Simulation summary

Q: What does PBEsol give for Ti2CN (space group No. 166)?
A: The density of states within about 0.2 eV of the Fermi level is 0.310 states/eV per atom and the mean Fermi velocity is 6.313 10⁵ m/s.

Q: What does PBEsol give for Ru3Pd2Ge2Si3 (space group No. 65) (remark: doubtful)?
A: The density of states within about 0.2 eV of the Fermi level is 0.315 states/eV per atom.

Task: estimate the rVV10 result for PdFeZn2 (space group No. 123) (lattice fixed to that of PdPtZn2).
Answer: density of states within about 0.2 eV of the Fermi level 0.767 states/eV per atom, mean Fermi velocity 3.302 10⁵ m/s, spin polarisation near the Fermi level -45.39 % and largest spin moment on one atom 2.489 μB

Q: What does TPSS give for Cu3Cd3P4 (space group No. 215)?
A: The density of states within about 0.2 eV of the Fermi level is 0.499 states/eV per atom.

Q: What does PBE give for WMo3 (space group No. 123)?
A: The density of states within about 0.2 eV of the Fermi level is 0.550 states/eV per atom and the mean Fermi velocity is 4.980 10⁵ m/s.

Q: What does PBE give for LiZn3 (space group No. 225)?
A: The density of states within about 0.2 eV of the Fermi level is 0.227 states/eV per atom and the mean Fermi velocity is 13.08 10⁵ m/s.

Q: What does rSCAN give for lutetium nickel borocarbide (LuNi2B2C) (space group No. 139)?
A: The density of states within about 0.2 eV of the Fermi level is 0.486 states/eV per atom.

Q: What does WC give for La2FeCoSi2 (space group P-4m2) (remark: doubtful: the average over energy may be far from the value at the Fermi level itself, and can even change the other way)?
A: The density of states within about 0.2 eV of the Fermi level is 0.488 states/eV per atom.

Task: estimate the PBEsol result for RuPd2NiSi4 (space group Pm) (+1.2% uniaxial strain along [100]).
Answer: density of states within about 0.2 eV of the Fermi level 0.244 states/eV per atom, energy relative to the unstrained cell 1.034 meV/atom and uniaxial stress, positive in tension 2.163 GPa

Q: What does PBEsol give for ZrNb5 (space group P2/m)?
A: The density of states within about 0.2 eV of the Fermi level is 1.500 states/eV per atom.

Q: What does optB86b-vdW give for CoMn (space group No. 187)?
A: The density of states within about 0.2 eV of the Fermi level is 1.350 states/eV per atom and the mean Fermi velocity is 3.085 10⁵ m/s.

As measured, MnPd2Al (cubic, Pm-3m) has an ordered moment of 4.4 μB (for Mn, 4.2 K).
Q: What does LDA give for Heusler MnPd2Al?
A: The density of states within about 0.2 eV of the Fermi level is 0.497 states/eV per atom, the mean Fermi velocity is 5.889 10⁵ m/s, the spin polarisation near the Fermi level is -22.82 % and the largest spin moment on one atom is 3.474 μB.

Q: What does rev-vdW-DF2 give for 1T-PtSe2 (space group P-3m1)?
A: The density of states within about 0.2 eV of the Fermi level is 0.244 states/eV per atom.

Q: What does PBE give for Ba2SnPbO6 (space group No. 123) (remark: doubtful)?
A: The density of states within about 0.2 eV of the Fermi level is 0.050 states/eV per atom.

Q: What does PBE give for HfTiMoN3 (space group No. 156)?
A: The density of states within about 0.2 eV of the Fermi level is 0.530 states/eV per atom.

Task: estimate the PBEsol result for Fe2GaN3 (space group No. 44) ((100) plane strained biaxially by +2.4%).
Answer: density of states within about 0.2 eV of the Fermi level 0.660 states/eV per atom, energy relative to the unstrained cell 12.84 meV/atom and mean in-plane stress, positive in tension 8.336 GPa